Q: What does HSE06 hybrid DFT give for the Ge_Si–Feᵢ center in Si (charge +1, spin 3/2, about Cs symmetry, nucleus: Fe with 9 Si at 2.41 to 2.79 Å and 1 Ge at 2.83 Å, part of the defect and with the most spin) (remark: transition-metal guests' couplings missed their lab check; the orbital term is left out, and may be large)?
A: The ⁵⁷Fe Fermi contact coupling is -14.5 MHz and the iron-57 axial hyperfine constant (A∥ − A_iso)/2 is 2.25 MHz.